Calculated properties

Within DFT (r2SCAN), Ho3(SeO3)4F (P63mc) is found to have an electron effective mass m_n* (density of states) of 11 m_e, an effective density of states for electrons at room temperature of 8.7e+20 cm^-3, a ΔE to next CB of 0.03 eV, an effective hole mass of 2.5 m_e, a m_dh* of 2.4 m_e and a 300 K effective density of valence-band states N_V of 9.2e+19 cm^-3.

YAlIrO₆ (P3̄1c) was studied in DFT (r2SCAN), where its electron effective mass m_n* (density of states) equals 3.9 m_e, its effective density of states for electrons at room temperature equals 2e+20 cm^-3, its gap to the next-higher conduction band in the same spin channel equals 0.00 eV, its effective hole mass equals 2.8 m_e, its m_dh* equals 3.4 m_e and its 300 K effective density of valence-band states N_V equals 1.6e+20 cm^-3.

Cs₄BaV₆O₁₈ (R3c) was studied in DFT (r2SCAN), where its electron effective mass m_n* (density of states) equals 7.7 m_e, its effective density of states for electrons at room temperature equals 5.4e+20 cm^-3, its ΔE to next CB equals 0.00 eV, its m_dh* equals 28 m_e, its 300 K effective density of valence-band states N_V equals 3.7e+21 cm^-3 and its VB1–VB2 splitting equals 0.00 eV.

Within DFT (r2SCAN), potassium ytterbium tungstate (C2/c) is found to have an electron effective mass m_n* (density of states) of 15 m_e, an effective density of states for electrons at room temperature of 1.5e+21 cm^-3, a gap to the next-higher conduction band in the same spin channel of 0.00 eV, an energy distance to the bottom of the conduction band of opposite spin of 2.84 eV, an effective hole mass of 7.8 m_e and a m_dh* of 5.1 m_e.